Simulation summary

G0W0 with spin-orbit coupling predicts that orthorhombic Se₃Y₂ (space group No. 71) has a computed band-gap energy of 2.52 eV.